Calculated properties

* triclinic Y2CoS2O14Te2 in P-1, No. 2: r²SCAN+U (remark: the magnetic order is undecided) maximum on-site magnetic moment 2.61 μB, magnetization 0.12 T, ferromagnetic stabilization energy relative to the lowest competing magnetic order -1 meV per magnetic atom
* cubic SiC2N4 (221) surface in Pn-3m, No. 224: r²SCAN+rVV10 (remark: may be polar) E_surf 1.32 J m-2
* monoclinic InAuBaO4 in C2/m, No. 12: DFT-r2SCAN E_f -1.62 eV/atom
* trigonal Ga2PdZnTe5 in P3m1, No. 156: r²SCAN+rVV10 atomic volume 28.7 Å^3/atom
* monoclinic MoSc3N4 in P2/c, No. 13: DFT-r2SCAN crystal density 5.46 g/cc, ΔE vs. competing phases -7 meV atom⁻¹, energy of cohesion 6.39 eV/atom
* triclinic InAu2YSe5 in P-1, No. 2: r²SCAN+rVV10 ΔE vs. competing phases 32 meV atom⁻¹
* orthorhombic Y2Ca3Sb4 in C2221, No. 20: DFT-r2SCAN crystal density 4.82 g/cc, ΔE vs. competing phases 27 meV atom⁻¹, energy of cohesion 4.03 eV/atom
* tetragonal FeGe2 in I4/mcm, No. 140: DFT-r2SCAN atomic volume 14.3 Å^3/atom
* RuSb2Te4 in C2/m, no spin: DFT-r2SCAN atomic volume 32.6 Å^3/atom
* triclinic Ni3BaSe4 in P-1, No. 2: DFT-r2SCAN maximum on-site magnetic moment 1.17 μB, magnetization 0.03 T
* orthorhombic Cr2WV in Cmmm, No. 65: DFT-r2SCAN E_f 0.12 eV/atom
* IrWO5 in P21: r²SCAN+rVV10 (remark: the magnetic order is undecided) magnetic moment per atom 0.06 μB/atom
* monoclinic ZrScAg3Te5 in P21/m, No. 11: r²SCAN+rVV10 crystal density 6.80 g/cc, ΔE vs. competing phases 37 meV atom⁻¹, energy of cohesion 3.90 eV/atom
* trigonal ScZnO in P3, No. 143: DFT-r2SCAN (remark: the magnetic order is undecided) maximum on-site magnetic moment 0.23 μB, magnetization 0.02 T, Fermi-level spin polarization magnitude 14 %, ferromagnetic stabilization energy relative to the lowest competing magnetic order 1 meV per magnetic atom
* InNbTe3 in P-1: r²SCAN+rVV10 (remark: the magnetic order is undecided) magnetic moment per atom 0.00 μB/atom
* tetragonal Mg4CuO5 in I4/m, No. 87: r²SCAN+U magnetic moment per atom 0.00 μB/atom
* MgNiH2 in P4/mmm: DFT-HSE06 computed electronic band gap 0.00 eV
* tetragonal MoTaKO6 (100) surface in P4bm, No. 100: r²SCAN+rVV10 E_surf 0.89 J m-2
* orthorhombic Au2PtHf4Si in Amm2, No. 38: DFT-r2SCAN E_f -0.72 eV/atom
* K2NiP in P-3m1: a learned potential, on a structure that the potential relaxed and DFT didn't equilibrium volume V0 from ML force field relaxation only (no DFT relaxation) 27.98 Å^3/atom, MLIP formation energy (MLIP-relaxed structure, no DFT relaxation) -0.319 eV/atom, machine-learned force field energy above the hull of competing phases (MLFF-optimised geometry, not optimised by DFT) 43 meV atom⁻¹
* Sc12Ti3Fe5Ni3Be in R3m: DFT-r2SCAN crystal density 4.54 g/cc, energy of cohesion 4.48 eV/atom, electronic density of states at the Fermi level N(EF) 0.801 per eV per atom
* tetragonal Co3Zr5C in P4/mmm, No. 123: DFT-r2SCAN shear modulus 73 GPa, Young's modulus E 187 GPa
* rhombohedral Ti8K7Te16 in R-3m, No. 166: r²SCAN+rVV10 crystal density 4.79 g/cc, ΔE vs. competing phases 17 meV atom⁻¹, energy of cohesion 3.78 eV/atom, electronic density of states at the Fermi level N(EF) 0.24 per eV per atom
* orthorhombic OsGaO4 in Cmmm, No. 65: DFT-r2SCAN crystal density 8.65 g/cc, ΔE vs. competing phases 49 meV atom⁻¹, energy of cohesion 5.18 eV/atom